r²SCAN predicts that a pair made of an oxygen vacancy defect and an oxygen vacancy defect in rutile germania has a (2+/+) double donor level above the valence band of 2.02 eV and a (+/0) donor level above the valence band of 2.05 eV. r²SCAN predicts that the (2 0 -1) surface of vanadium diphosphide (VP2) [C2/m, No. 12] (P-terminated, with P and V beneath) has a half the trace of the surface stress tensor (tensile positive) of -0.1 N/m. r²SCAN predicts that PtYbSb(1 1 1) [F-43m, No. 216] (Yb-terminated, with Pt beneath) has an electron work function of 2.31 eV. r2SCAN+rVV10 gives the (001) surface of AgCd2AlSe4 [I-42m] (ending in half a plane of Cd over 2 Se) a specific surface energy of 0.55 J/m². HSE06 predicts that fluorine replacing oxygen in rhombohedral copper scandium oxide (remark: further charges may be stable) has a (+/-) transition level above the valence band of 2.84 eV and a (+/-) transition level below the conduction band of 0.76 eV. r2SCAN+rVV10 predicts that GeSbTe3(10-14) [R-3, No. 148] (Te-terminated, with Te, Sb and Ge beneath) has a perpendicular relaxation of the outermost tellurium atoms away from the slab's central plane of -0.04 Å. r2SCAN+rVV10 predicts that KB5O7(OH)2·H2O(1 0 0) [P21/c, No. 14] (H-terminated, with O2H beneath) has a cleavage energy per unit area of 38.4 meV Å⁻², an empty surface state depth below E_C of 0.30 eV and a half the trace of the surface stress tensor (tensile positive) of 0.1 N/m. r²SCAN gives Zn2K2Si8O19(2 0 -1) [C2, No. 5] (O-terminated, with Zn and O beneath, from the bulk band edges) an EA of 2.99 eV. r2SCAN with HSE06 band edges predicts that a native oxygen interstitial in Hf2ON2 [P1, No. 1] (optimal growth conditions for forming the defect) (remark: further charges may be stable) has a midgap formation energy of 2.31 eV. r²SCAN gives the (1 0 0) surface of yttrium dialuminide (YAl2) [Fd-3m, No. 227] (terminated by 2 Al, with Y beneath) an electron work function of 4.15 eV. r2SCAN+rVV10 with HSE06 band edges gives chromium replacing tungsten in W3Te2Se4 [P-6m2, No. 187] (site 1a: 0 0 0) (remark: further charges may be stable) a number of unpaired electrons (q = +1) of 1, a number of unpaired electrons (q = 0) of 0.00 and a number of unpaired electrons (q = -1) of 1. HSE06 gives the (1 2 1) surface of gadolinium aluminate (GdAlO3) [Imma, No. 74] (terminated by 2 O, with O beneath, from the bulk band edges) an ionization potential of 7.82 eV.